Computed values

| Compound | Case | Functional | Remark | Nuclear quadrupole coupling constant C_Q of ¹⁷O [MHz] |
|---|---|---|---|---|
| a-InGaZnO4 model prepared by cooling at 270 K/ps | O atom (bonded to 2 In and 1 Ga; 3.64 Å from the defect) at an O vacancy (charge +2; the missing O was bonded to 2 In and 1 Ga; nearest metals Ga at 2.1 Å, In at 2.4 Å, In at 2.8 Å, Ga at 3.5 Å and In at 3.8 Å) | LAK on r2SCAN geometries | such values missed their lab check; a learned potential made the glass; includes a lasting rearrangement of the glass | 4.55 |